Simulation summary

DFT-r2SCAN predicts that Ca2Cu4Al5 (#69) has a resistivity–mean free path product along the worst axis of 25.2 ×10⁻¹⁶ Ω m².
r2SCAN+U gives K2Cr(CO3)(PO4) (#11) a 3p-projected electron count per K site in the occupied bands of 6.0, a band center ε_3p − E_VBM of occupied K states of -11.71 eV, a 3d-projected electron count per Cr site in the occupied bands of 4.1, a band center ε_3d − E_VBM of occupied Cr states of -1.92 eV, a 2p-projected electron count per C site in the occupied bands of 1.4 and a band center ε_2p − E_VBM of occupied C states of -6.01 eV.
DFT-r2SCAN gives HoRuGe (Pnma) (remark: metallic, and in good metals electrons carry most of the heat) a ratio of bulk to shear moduli (K/G) of 2.60, a longitudinal sound velocity of 4.49 km/s, a shear sound velocity of 2.26 km/s, an average sound velocity of 2.54 km/s, a Debye temperature θD of 287 K and a lower limit of lattice thermal conductivity of 0.72 W/(m·K).
DFT-r2SCAN gives Sr2Pd3PtSi4 (#115) an E_form of -0.8 eV per atom.
DFT-r2SCAN predicts that LaAl5 (#65) has a volumetric mass density of 3.78 g/cm³.
DFT-r2SCAN gives SrMg4Ir (Pmma) an orbital-resolved DOS at EF for Sr 4d (eV⁻¹ per Sr atom) of 0.78 and an orbital-resolved DOS at EF for Ir 5d (eV⁻¹ per Ir atom) of 0.40.
DFT-r2SCAN gives MgRh2Zn2Ga2 (R-3m) a zz component of the Zn electric-field-gradient tensor in its principal axis system of -4.03 ×10²¹ V/m², a (Vxx − Vyy)/Vzz at the Zn site of 0.00, a magnitude of the Zn quadrupole coupling constant of 11.9 MHz, a highest ν_NQR(Zn) of 3.56 MHz, a zz component of the Ga electric-field-gradient tensor in its principal axis system of 9.60 ×10²¹ V/m² and a (Vxx − Vyy)/Vzz at the Ga site of 0.00.
DFT-HSE06 gives Rb3KIn2Br6 (#12) a calculated smallest valence-to-conduction band separation at the same k-point of 3.67 eV and a calculated SOC-corrected band gap of 3.61 eV.
DFT-r2SCAN gives FeIr (#141) a resistivity–mean free path product along the worst axis of 12.5 ×10⁻¹⁶ Ω m².
r2SCAN+rVV10 predicts that C12H11NO4 (#2) has a mean Bader charge on carbon atoms of 0.42 e, a mean Bader charge on hydrogen atoms of 0.08 e, a mean Bader charge on oxygen atoms of -1.14 e and a mean Bader charge on nitrogen atoms of -1.33 e.
r2SCAN+SOC gives Na4SrGe2Se6 (#5) a spin splitting ΔEVB of 12 meV and a spin-orbit-induced spin splitting in the conduction band of 2 meV.
DFT-r2SCAN predicts that MgZnGa2 (#63) has an E_form of -0.1 eV per atom.